First-principles data

We ran r2SCAN+rVV10 on PtSi(011) deposited on BaZnO2(0001), lattice match 2 (remark: this method failed a lab check: work of separation) and found that its work of separation is 2.14 J/m².
We ran r2SCAN+rVV10 with HSE06 band edges on BN/MoO3 bilayer (remark: unreliable, as it has next to no gap; this method failed a lab check: barrier for holes) and found that its hole barrier from the lower sheet into the upper is -1.87 eV.
We ran r2SCAN+rVV10 with HSE06 band edges on a Zn(0001)/BeO(10-10) stack (remark: this method failed a lab check: a barrier's change between two metals on one substrate) and found that its electron barrier is 4.48 eV and its hole barrier is 5.12 eV.
We ran r2SCAN+rVV10 on CaMnO3(010) deposited on TaON(100) and found that its work of separation is 2.70 J/m², its shortest distance across is 1.80 Å and its interface dipole is -0.0870 eV.
We ran r2SCAN+rVV10 on P21/m Ir4Si5(001) on F-43m ZnS(110) and found that its shortest distance across is 2.15 Å and its interface dipole is -0.133 eV.
We ran r2SCAN+rVV10 on Fm-3m Au(111) on Pbca HfO2(010), fit 2 and found that its shortest distance across is 2.21 Å.
We ran r2SCAN+rVV10 on W5Si3(101) deposited on SiS2(100) and found that its shortest distance across is 2.37 Å and its interface dipole is -0.0253 eV.
We ran r2SCAN+rVV10 with HSE06 band edges on Ca4P2O(110) on top of SrF2(110) and found that its valence offset (film less substrate) is 6.24 eV and its conduction offset (film less substrate) is -0.799 eV.
We ran r2SCAN meta-GGA on an amorphous SiO2/HfO2 stack with an oxide layer whose cations are 75% boron and 25% strontium (remark: a learned potential made the glass) and found that its threshold shift is -0.600 V, its added thickness is 2.27 Å and its energy per cation from its crystalline oxide is -0.328 eV.
When MgTe2O5(001) on top of InP(110) is calculated with r2SCAN+rVV10 with HSE06 band edges, the valence offset (film less substrate) is -0.184 eV and the conduction offset (film less substrate) is 1.71 eV.
We ran r2SCAN+rVV10 on Gd2BiO2(001) deposited on NdTe(100) and found that its work of separation is 1.42 J/m², its shortest distance across is 3.12 Å and its contact potential is 1.87 eV.
When Zn2GaO2N (P63mc) (partner: Ag(111), face: (1 0 0)) is calculated with r2SCAN meta-GGA, the work of adhesion to Ag(111) by r2SCAN is 0.98 J/m², the wetting ratio with Ag(111) by r2SCAN is 0.54 and the energy of the interface with Ag(111) by r2SCAN is 1.36 J/m².
We ran r2SCAN+rVV10 on Cu(001) on ZrO2(001) (baddeleyite structure) and found that its spacing is 1.64 Å.
We ran r2SCAN+rVV10 on HfTe5(010) deposited on FeAl6(001) and found that its work of separation is 0.905 J/m², its shortest distance across is 2.53 Å and its contact potential is 0.432 eV.
We ran r2SCAN+rVV10 on Pt(111) deposited on BeSiN2(010), lattice match 3 (remark: this method failed a lab check: work of separation) and found that its work of separation is 2.70 J/m².
We ran r2SCAN+rVV10 on ScRh3(110) deposited on KF(100), lattice match 2 and found that its shortest distance across is 2.16 Å and its interface dipole is 3.25 eV.